HSE06 hybrid DFT predicts that a neutral Xe interstitial in RbCdGeAs2 (space group P-1) (40-atom cell, from the pure elements) (remark: doubtful: it includes the strain energy of another functional's geometry) has a formation enthalpy of 2.88 eV. r2SCAN+D3(BJ) gives the RuIrCuAl (110) surface (space group No. 99) (t_film = 8.1 Å) a WF of 4.90 eV.